First-principles data

| Crystal | Space group | Method | Mean atomic volume [Å3/atom] |
|---|---|---|---|
| orthorhombic F₆TbTl | Amm2 | optB86b-vdW | 12.2 |